Computed values

low-density amorphous structure of InGaZnO4 at 5.24 grams per cubic centimetre, In atom (neighbours O at 2.08, 2.08 and 2.20 Å; nearest metal Zn at 3.04 Å; 4.01 Å from the defect) with the most spin in its sphere at an O vacancy holding one H (charge 0; as H on metal; the missing O was bonded to 2 Ga and 1 Zn; nearest metals Zn at 1.8 Å, Ga at 2.0 Å, Ga at 2.8 Å, Ga at 3.7 Å and Ga at 4.0 Å) / r2SCAN (remark: a learned potential made the glass; this form is never the stable one in HSE06) / s-projected atomic spin population (PAW sphere) 0.202 electrons / p spin population ρp inside the atom's PAW sphere 0.090 electrons / net spin of d character in the atom's projector augmented-wave sphere -0.003 electrons